First-principles data

We ran r2SCAN on Ga<sub>3</sub>In<sub>2</sub>Sb<sub>5</sub>(100) surface (I-4m2) (8.9-Å-thick slab) and found that its surface energy is 0.5 J/m2.
We ran LDA on In<sub>3</sub>Te(11-20) surface (R-3m) (6.2-Å-thick slab) (remark: doubtful: it includes the strain energy of another functional's geometry) and found that its surface energy is 0.4 J/m2.
When VMo<sub>2</sub>O<sub>6</sub>(001) surface (P4<sub>2</sub>/mnm) (12.5-Å-thick slab) is calculated with BEEF-vdW (remark: doubtful: the cell's symmetry or starting geometry may have kept it from a lower structure), the work function is 4.8 eV.
We ran r2SCAN on NiSrSi<sub>3</sub>(100) surface (I4mm) (12.4-Å-thick slab) (remark: doubtful) and found that its density of states within about 0.2 eV of the Fermi level is 0.327 states/eV per atom.
When a sheet of PVS<sub>4</sub> (C2/m) (1 monolayer) is calculated with r²SCAN+D3(BJ) (remark: doubtful: it includes the strain energy of another functional's geometry), the energy of formation is -0.6 eV/atom.
We ran HSE06+D3(BJ) on a sheet of NiI<sub>3</sub> (R-3) (2-layer) and found that its calculated band gap is 0.0 eV.
We ran r2SCAN on the (11-20) surface of Ta4C2SbAs (P-6m2) (5.0 Å film) and found that its mean distance to the nearest neighbour is 2.279 Å, its distance between the film's outermost nuclei is 4.218 Å and its shortest distance between two atoms is 2.075 Å.
When a neutral vacancy on the molybdenum sublattice (V<sub>Mo</sub>) in MoZr<sub>2</sub>Ge<sub>6</sub> (C222) (36-site supercell) is calculated with rVV10, the density of states within about 0.4 eV of the Fermi level is 0.383 states/eV per atom.
When tin incorporated on the gallium sublattice (Sn<sub>Ga</sub>) in Al<sub>3</sub>GaN<sub>3</sub>P (Cm) (1/4 substitution) is calculated with r2SCAN, the lattice constant a is 12.53 Å, the lattice constant b is 3.253 Å, the lattice constant c is 5.831 Å, the mean distance from the doped site to its 4 nearest neighbours is 2.447 Å and the change in volume per atom is 3.059 %.
We ran PBEsol on AlZnZr<sub>2</sub>(100) surface (I4/mmm) (6.4-Å-thick slab) and found that its work function is 3.7 eV.
When lead incorporated on the calcium sublattice (Pb<sub>Ca</sub>) in Al<sub>2</sub>CaO<sub>4</sub> (P2<sub>1</sub>/m) (1/4 substitution) is calculated with HSE06, the substitution energy is 5.2 eV.
We ran r²SCAN+D4 on Zn<sub>2</sub>Cd<sub>3</sub>MgS<sub>6</sub>(10-10) surface (P31m) (17.9-Å-thick slab) and found that its ionization energy is 6.3 eV.
When SnPbS<sub>2</sub> (Pmmn) is calculated with PBEsol, the volume is 25 Å³/atom.
When Zn<sub>2</sub>HgCdTe<sub>4</sub> (Cm) is calculated with PET-OMat-S (machine-learned potential), the energy of formation is -0.4 eV/atom.
We ran r²SCAN+rVV10 on SnGe<sub>2</sub>ZnO<sub>4</sub> (Pm) and found that its energy of formation is -1.3 eV/atom.
We ran PBEsol on ZnLi<sub>4</sub>N<sub>2</sub>(11-20) surface (R-3m) (3.6-Å-thick slab) and found that its electron affinity is 2.2 eV.
We ran OFR2 on SnGa<sub>4</sub>Ca<sub>2</sub>Ge (Cmmm) and found that its density of states within about 0.4 eV of the Fermi level is 0.434 states/eV per atom.
We ran HSE06 on lithium incorporated on the indium sublattice (Li<sub>In</sub>) in antiperovskite InSc<sub>3</sub>N (1/8 substitution) (remark: doubtful: it includes the strain energy of another functional's geometry) and found that its substitution energy is 2.1 eV.
We ran r2SCAN on Cd<sub>5</sub>ZnO<sub>6</sub> (P31m) and found that its density is 6.490 g/cm³, its mean distance to the nearest neighbour is 2.098 Å, its lattice constant a is 6.177 Å, its lattice constant c is 5.601 Å, its mean distance from Zn to its 4 nearest neighbours is 1.979 Å and its mean distance from Cd to its 4 nearest neighbours is 2.197 Å.
When Nb<sub>3</sub>TaC<sub>2</sub>(010) surface (Pmn2<sub>1</sub>) (10.9-Å-thick slab) is calculated with r²SCAN+SOC (remark: doubtful: it includes the strain energy of another functional's geometry), the surface energy is 3.3 J/m2.
When MgSc2MnO6 (R-3) is calculated with PBEsol+DMFT, the largest lasting moment of a d shell in the paramagnet is 2.944 μB and the largest instantaneous moment of a d shell is 3.145 μB.
We ran PET-OMAD-S (machine-learned potential) on Bi<sub>3</sub>SbW<sub>2</sub>O<sub>12</sub> (Cm) and found that its volume is 14 Å³/atom.
When gold incorporated on the palladium sublattice (Au<sub>Pd</sub>) (site 2 of 4) in BiPd<sub>9</sub>Fe<sub>2</sub> (P4/mmm) (1/18 substitution) is calculated with WC (remark: doubtful: it includes the strain energy of another functional's geometry), the substitution energy is 0.2 eV.
We ran r2SCAN on HfB(001) surface (Cmcm) (9.6-Å-thick slab) and found that its mean distance to the nearest neighbour is 2.129 Å, its distance between the film's outermost nuclei is 8.172 Å and its shortest distance between two atoms is 1.780 Å.
We ran BEEF-vdW on the (110) surface of RuRh4Al5 (P4/mmm) (6.3 Å film) and found that its density of states within about 0.2 eV of the Fermi level is 0.531 states/eV per atom.
When the (11-20) surface of Mg2Pd3Sn2 (R3m) (6.7 Å film) is calculated with HSE06, the work function is 4.3 eV.
When a (110) film of CuPd<sub>2</sub>Mg (roughly 11 Å in thickness, outermost Cu sites occupied by Au) is calculated with HSE06, the work function is 4.3 eV.
We ran r2SCAN on the (100) surface of PbO2 (Pnma) (16.3 Å film) and found that its electron affinity is 7.1 eV.
When the (11-20) surface of Ti2Ir3Sn2 (R3m) (11.0 Å film) is calculated with PBEsol, the work function is 4.4 eV.
When RhIrV<sub>6</sub> (Pm-3) is calculated with mBEEF (remark: doubtful: it includes the strain energy of another functional's geometry), the energy of mixing from V3Ir and V3Rh in the Pm-3n structure is 0.466 meV/atom.
When selenium incorporated on the tellurium sublattice (Se<sub>Te</sub>) (site 5 of 5) in Ti<sub>4</sub>HfTe<sub>10</sub> (P-3m1) (1/30 substitution) is calculated with r²SCAN+D3(BJ), the substitution energy is -0.6 eV.
When As substituting for S in K2Li2SSe (P4mm) (1 in 4) is calculated with rMS-RPBEl (remark: doubtful: it includes the strain energy of another functional's geometry), the substitution energy is 2.8 eV.